Computed values

According to DFT-LDA, Te replacing Se (Te_Se) (site 2 of 3) in trigonal ordered InSe0.5S0.5 (P3m1) (1 out of 9) (remark: doubtful: it includes the strain energy of another functional's geometry) has a substitution energy of 0.56 eV.
At the PET-MAD-S 1.6 (machine-learned potential) level, Cu substituting for Ag in Y2RuAgC (P4/mmm) (1 in 6) shows a substitution energy of 0.34 eV.